Calculated properties

[TASK] Ga vacancy near the Al2O3/As-terminated In0.5Ga0.5As(001) interface, 5.4 Å deep in In0.5Ga0.5As, interface 1, top As-terminated In0.5Ga0.5As(001)/Al2O3 interface (remark: one site in one model; a metastable level in HSE06; the same calculation in HSE06 missed its lab check): E_t − E_v (-1/-2), In0.5Ga0.5As = 0.28 eV, E_t − E_v (-2/-3), In0.5Ga0.5As = 0.45 eV